DFT-r2SCAN run on Ti2Ni-type Hf2Co finished: C_abs/V of a small sphere in water (400–700 nm) = 12 μm²/μm³, C_abs/V of a small sphere in water (700–1350 nm) = 4.4 μm²/μm³
DFT-r2SCAN run on InAlSn (F-43m, No. 216) finished: Al–Sn nearest-neighbor distance = 2.93 Å, In–Al nearest-neighbor distance = 2.93 Å
r2SCAN+rVV10 run on C6H8Cl2N2Pd (P2/c) finished: conduction-band density-of-states effective mass = 2.8 m0, conduction band effective density of states N_c at 300 K = 1.2e+20 per cm³, gap to the next-higher conduction band = 0.29 eV, hole effective mass = 1.2 m0, hole DOS mass m_dh = 3.3 m0, effective DOS N_v (T = 300 K) = 1.5e+20 per cm³
r2SCAN+U run on K2Mn(OH)6 (R-3, No. 148) finished: effective mass of electrons = 4.20 m0
r2SCAN+rVV10 run on SbPS (P1, No. 1) finished: B_0 = 20 GPa
DFT-HSE06 run on C15H20O3 (P-1) finished: calculated smallest direct band-gap energy E_g,dir = 5.29 eV, calculated E_gap with SO coupling = 5.25 eV
DFT-r2SCAN run on La2IrAl8 (P4/mmm) finished: density of states at the Fermi level with spin-orbit coupling = 0.30 per eV per atom, cohesive energy per atom with spin-orbit coupling (SOC) = 4.39 eV/atom
DFT-r2SCAN run on CuAu2 (I4/mmm, No. 139) finished: real part of the dielectric function at 633 nm = -8.7, ε″(633 nm) = 6.9
DFT-r2SCAN run on Zr4TcZn3 (P4/mmm, No. 123) finished: Drude plasma frequency = 2.93 eV, Fermi velocity v_F (rms) = 3.66 ×10⁵ m/s, ρ_0λ product = 21.9 ×10⁻¹⁶ Ω m², lowest free-carrier plasma energy = 1.92 eV, largest principal value of ω_p = 3.33 eV, best-axis ρλ = 17.6 ×10⁻¹⁶ Ω m²
DFT-r2SCAN run on CrNi2Rh3 (Cmmm) finished: electronic density of states at the Fermi level N(E_F) = 0.97 per eV per atom
DFT-r2SCAN run on Zr2Rh4Zn3 (C2/m, No. 12) finished: CIELAB lightness = 77, CIELAB a* = 1, CIE 1976 b* coordinate = 4, CIELAB chroma C* = 4
DFT-r2SCAN run on ScTi2AuN (P4/mmm, No. 123) finished: calculated E_gap with SO coupling = 0.00 eV
r2SCAN+U run on Ni2Fe3W(PO4)6 (R3, No. 146) finished: conduction-band density-of-states effective mass = 13 m0, conduction band effective density of states N_c at 300 K = 1.2e+21 per cm³, E(next same-spin CB) − E(lowest CB) = 0.00 eV, spin splitting between the conduction band edges = 0.21 eV, hole DOS mass m_dh = 17 m0, effective DOS N_v (T = 300 K) = 1.8e+21 per cm³
r2SCAN shifted to the HSE06 gap run on K2TlTaO4 (Fmm2, No. 42) finished: direct-transition absorption onset at α = 1 × 10⁴ cm⁻¹ = 4.43 eV, calculated onset–gap separation (E_onset − E_gap) = 0.40 eV, direct-transition absorption onset at α = 10 × 10⁴ cm⁻¹ = 4.46 eV, linear absorption coefficient (direct transitions, 589 nm) = 0.00 per μm, ideal PCE at 0.5 μm absorber thickness (direct transitions only) = 0.0 %
DFT-r2SCAN run on TbNiGe2 (Cmcm, No. 63) finished: electronic density of states at the Fermi level N(E_F) = 0.39 per eV per atom
r2SCAN+U run on V(PO4)Cl (C2/c, No. 15) finished: Cl 3p orbital occupancy per atom = 5.4, barycentre of the filled part of the Cl 3p band referenced to the valence band edge E_v = -2.16 eV